amorphous InGaO_x (In/Ga = 1/5), Ga atom (bonded to 4 O; to 5 O without the defect; 2.59 Å from the defect) at an O vacancy with one H 4.1 Å away (charge +1; as H on metal; the missing O was bonded to 3 Ga; the metals nearest to the vacant site are Ga at 2.2 Å, Ga at 2.6 Å, Ga at 2.9 Å, Ga at 3.1 Å and Ga at 3.1 Å) | LAK on r2SCAN geometries (remark: such values missed their lab check; a learned potential made the glass) | ⁷¹Ga quadrupole coupling constant (C_Q): 18.4 MHz
clean Ir(111), ordered monolayer of the phosphonic acid C6H6F9O3P (R-PO(OH)2 → RPO3H* + ½ H2, R = 1H,1H,2H,2H-perfluorohexyl), 2.24 molecules per square nanometre, with 1 in the computational cell | rev-vdW-DF2 (remark: not checked against measurements; a thicker slab probably binds a little more strongly) | grafting energy per molecule from the vapour onto the ungrafted surface (favourable when negative): -1.41 eV | monolayer formation energy per unit area from the uncoated surface and the gas (negative if favourable): -3.2 eV/nm²
the reaction SiH2I2* → SiHI2* + H* on Si-terminated tetragonal MoSi2(112) precovered with 6.5 Br per nm², 1.24 nm² cell | RPBE//rev-vdW-DF2 (remark: the layer has a lower arrangement that the search missed; the surface itself rearranges; the layer rearranges into a higher form than its reference, and a lower one may exist) | saddle-point energy with respect to the gaseous reactant: 2.80 eV
amorphous Si3N4 functionalized with NH2 (4.3/nm²) and NH (4.3/nm²), etch step (*N)2(*NH)SiF + HF(g) + HF(g) → (*N)2SiF2 + *NH2 + HF(g) (HF breaking the Si-N back bond (to *NH), with a second HF as the proton's relay), Si site with initial bond lengths Si-F 1.61 Å and Si-N 1.70, 1.78, 1.82 Å, breaking the 1.70 Å bond, 1.16 nm² cell | RPBE//r2SCAN+rVV10 (remark: r2SCAN+rVV10 missed its lab check on barriers; a higher saddle may lie on the way; its edge-sharing tetrahedra may be unusually reactive; one patch of a glass that a learned potential made; one site of one small amorphous model; the path runs on past a lower adduct; the saddle covers only a later part of the step; the saddle covers only part of the step; the surface is metastable, as it has a lower form) | reverse energy barrier ΔE‡ relative to an intermediate: 0.34 eV
one bromine atom on free-standing monolayer hexagonal BN with a four-atom pore made by removing one B and its three neighbours | transition-state theory on rev-vdW-DF2 on r2SCAN+rVV10 geometries (remark: not checked against measurements; bonds of the sheet break open; rough, by a factor of ten or more; no tunnelling) | log₁₀(k/s⁻¹) for through-sheet barrier crossing from the landing site at 25 °C: -14.7 | log₁₀(k/s⁻¹) for through-sheet barrier crossing from the landing site at 400 °C: 0.0
zircon (ZrSiO4), N incorporated on the O sublattice (N_O), net spin moment: 1 μB for charge +4, 2 μB for charge +3 | DD-r2SCAN (remark: it has rearranged away from the named sites; the same atoms are lower as another defect; one charge is never the lowest (negative U)) | (+4/+3) CTL above the VBM: 3.50 eV | (+4/+3) CTL below the CBM: 4.18 eV
hydroxyl-covered m-HfO2(-111) with terminal OH at 2.3/nm², bridging OH at 2.3/nm² and H2O at 2.3/nm², N atom (in C8H25N4Sn; bonded to H, 2 C and Sn) of reacted Sn(NMe2)4 (turned into C8H25N4Sn (with H from the slab, on Hf and O)), coverage 0.76 × 10¹⁴ cm⁻² | r2SCAN ΔSCF on r2SCAN+rVV10 geometries (remark: not checked against measurements; other products may be lower) | N 1s core-level shift (CLS) referenced to N with 2 C and one Sn as bonded neighbors in the isolated Sn(NMe2)4 molecule: 1.47 eV | initial-state component of the N 1s chemical shift with respect to N with one Sn and 2 C neighbours in tetrakis(dimethylamido)tin(IV) vapour: 1.91 eV | ΔBE_FS(N 1s) vs. N bonded to 2 C and Sn in gas-phase Sn(N(CH3)2)4: -0.44 eV
a-In–Ga–Zn–O with cation ratio In:Ga:Zn = 2:1:3, O atom (bonded to 2 In and 2 Zn; 3.98 Å from the defect) at an O vacancy (charge +2; the missing O was bonded to 2 In and 2 Zn; nearest metals Zn at 1.8 Å, In at 2.6 Å, Zn at 2.6 Å, In at 2.7 Å and In at 3.4 Å) | HSE06 on r2SCAN geometries (remark: such values missed their lab check; a learned potential made the glass; includes a lasting rearrangement of the glass) | nuclear quadrupole coupling constant C_Q of ¹⁷O: -2.35 MHz
a-In–Ga–Zn–O with cation ratio In:Ga:Zn = 2:1:1, In atom (bonded to 4 O and 1 H; to 6 O without the defect; 1.82 Å from the defect) at an O vacancy with one H 3.4 Å away (charge -1; as H on metal; the missing O was bonded to 3 In and 1 Zn; the metals nearest to the vacant site are Ga at 1.6 Å, In at 1.7 Å, In at 2.4 Å, Zn at 3.0 Å and In at 3.6 Å) | r²SCAN (remark: such values missed their lab check, which had only other elements; a learned potential made the glass; metals trap two of the electrons, and in HSE06 such forms are almost never as stable as charge +1) | ¹¹⁵In quadrupole coupling C_Q (eQV_zz/h): -140 MHz | EFG tensor asymmetry: 0.65
the reaction Ru(acac)2(CO)2* → Ru(acac)(CO)2* + acac* on Al-terminated RuAl(100) precovered with 1.9 CH3CH(CH2)CH3 per nm², 1.61 nm² cell, acac: acetylacetonate | rev-vdW-DF2 (remark: this method missed its lab check on clean surfaces' barriers; any barrier to entering the layer is left out) | saddle-point energy with respect to the gaseous reactant: -4.23 eV
gas-phase ligand exchange Ir(acac)(cod) + Al(CH3)2Cl → Ir(cod)Cl + Al(acac)(CH3)2, acac: acetylacetonate, cod: 1,5-cyclooctadiene | r2SCAN-D4//ωB97X-D3(BJ) (remark: not checked against measurements; one step's saddle wasn't found in DFT) | enthalpy of the singlet transition state for step 2 of 2 relative to the separated reactants at 298 K: -82.0 kJ/mol
4H-silicon carbide in P63mc, vanadium incorporated on the Si sublattice complexed with S incorporated on the C sublattice, minimum-energy configuration at every charge state | HSE06 (remark: not checked against measurements) | (+2/+1) charge transition level above the VBM at -1.5% hydrostatic volume change: 1.032 eV | (+2/+1) charge transition level above the VBM at +1.5% hydrostatic volume change: 0.959 eV | Fermi level above EV at which the stable charge state changes between +2 and +1, with -2% biaxial strain in the (001) plane: 0.959 eV | Fermi level above EV at which the stable charge state changes between +2 and +1, with +2% biaxial strain in the (001) plane: 0.844 eV | CTL (+2/+1) from the valence band edge at -1% strain, [100] uniaxial loading, most favourable orientation: 0.940 eV | CTL (+2/+1) from the valence band edge at +1% strain, [100] uniaxial loading, most favourable orientation: 0.949 eV
gaseous Ir(iPr-amd)(CO), name: carbonyl(N,N'-diisopropylacetamidinato)iridium | G0W0@ωB97X-D3(BJ)//ωB97X-D3(BJ) (remark: not checked against measurements) | binding energy of occupied level 31, counted from the highest, with levels of like energy grouped: 33.2 eV
ordered Hf0.5Zr0.5O2 in Pc, Sr incorporated on the Hf sublattice complexed with La incorporated on the Zr sublattice (Sr_Hf–La_Zr), polar orthorhombic phase, Hf and Zr in alternate (001) planes, charge 0, spin 1/2, about C1 symmetry, nucleus: La with 8 O at 2.20 to 2.91 Å, part of the defect, 4.7 Å from the atom with the most spin | DD-PBE0 on HSE06 geometries (remark: the defect's images may have set the spin's place) | atomic spin population (Voronoi partitioning): 0.007 electrons
gas-phase reaction [La(NHMe)3]2 → 2 La(NHMe)3 | a collision-limit estimate on ωB97M(2)//PBE0-D3(BJ) (remark: not checked against measurements) | upper-limit estimate of log10(k∞ / s⁻¹) at T = 300 °C: -0.4 | upper-limit estimate of log10(k∞ / s⁻¹) at T = 400 °C: 2.4
gas-phase dissociation MgCp(NEt2) → Mg(NEt2) + Cp | PBE0-D3(BJ)//ωB97X-D3(BJ) (remark: not checked against measurements) | dissociation energy at 0 K: 3.50 eV
transition state of the gas-phase abstraction Ta(N(CH3)2)5 + CH3 → Ta(CH3NCH2)(N(CH3)2)4 + CH4, doublet pathway | ωB97X-D3(BJ) | absolute value of the imaginary frequency: 1452 cm^-1 | net Hirshfeld charge on the first reactant moiety: 0.06 e | Nα − Nβ on the first reactant fragment: 0.44
a-In–Ga–Zn–O with cation ratio In:Ga:Zn = 1:1:4, O atom (bonded to 2 In and 2 Zn; 3.08 Å from the defect) at an O vacancy holding one H (charge +1; as H on metal; the missing O was bonded to 1 Ga and 2 Zn; nearest metals Ga at 1.8 Å, Zn at 2.1 Å, Zn at 2.8 Å, Zn at 3.2 Å and Zn at 3.3 Å) | r²SCAN (remark: not checked against measurements; a learned potential made the glass; without the cell's charged background, about 0.2 eV higher per unit of positive charge; with the core hole its sign may differ) | O 1s binding energy shift without final-state effects, relative to the O average in the defect-free film: 0.16 eV | O 1s binding energy shift without final-state effects, relative to the same atom in the absence of the defect: 0.11 eV
initially bare Mo(100), then modified (added N: 10.1 per nm²), recoil ejection of N from the surface, kick along the outward normal to the N atom, which has 5 N-Mo bonds to the surface and is outermost, 0.79 nm² cell at 0 K, one trajectory after a recoil of 7.976 eV | r2SCAN molecular dynamics | displacement of N along the outward surface normal after 93.42 fs: 3.51 Å
the aqueous oxidation of the Ge-Si bond of GeH(OH)2-SiH3 (a cluster model of SiGe) by HO2⁻, 3 further explicit waters, etchant at 1 mol/L, multistep oxidation | PBE0-D3(BJ)/SMD//B3LYP-D4 (remark: this method missed its lab check; ωB97M-V's barriers for Ge and SiGe are far above those from measured etch rates) | ΔG‡ at 25 °C (maximum rise in G from the reactants or any prior on- or off-path minimum): 25.4 kJ/mol
SiO2 on (110) silicon, O atom (bonded to 2 Si at 1.60 to 1.68 Å with an angle of 124°; 3.2 Å from the defect's centre; 4.3 Å into the amorphous SiO2 from the interface) at a Si dangling bond (backed by two O and one Si) with added O (charge -1; 1.8 Å into the amorphous SiO2 from the interface) in a stack | HSE06 (remark: one small model of the interface) | IAO atomic charge of oxygen in the electronic ground state: -0.92 e
amorphous In-Zn oxide (In:Zn = 5:1), O atom (bonded to 4 In; 3.29 Å from the defect) at interstitial H (charge -1; as H on metal; nearest metals In at 1.9 Å, In at 2.0 Å, In at 2.9 Å, Zn at 3.1 Å and Zn at 3.4 Å) | r²SCAN (remark: not checked against measurements; a learned potential made the glass; usually not the lowest form at this charge; without the cell's charged background, about 0.2 eV higher per unit of positive charge; with the core hole its sign may differ) | O 1s binding energy shift without final-state effects, relative to the O average in the defect-free film: 0.61 eV | O 1s binding energy shift without final-state effects, relative to the same atom in the absence of the defect: 0.13 eV
polar orthorhombic (Pca21) Hf0.5Zr0.5O2 with Sr on 3.12% of the cation sites and compensating vacancies on 1.56% of the O sites, (111) film at -1% biaxial strain, one quasi-random Zr16Hf15SrO63 cell, uniform polarization reversal with oxygen crossing the cation planes, through Pbcm | r²SCAN (remark: the same calculation in r2SCAN+rVV10 missed its lab check; real films switch at far lower fields) | forward-switching intrinsic Ec, from the steepest gradient of the energy–polarization path: 17.7 MV/cm | intrinsic coercive field from the maximum slope of the switching path, backward: 17.3 MV/cm
SiH3SiH2SiH2 on Ni/Si-terminated NiSi(111) with 1.9 dmap nm⁻² preadsorbed, 1.54 nm² cell, dmap: 1-dimethylamino-2-propoxide | r2SCAN+rVV10//rev-vdW-DF2 (remark: the same calculation in rev-vdW-DF2 missed its lab check on clean surfaces; the layer has a lower arrangement that the search missed) | formation energy (reference species: SiH4(g), H2(g)): -0.89 eV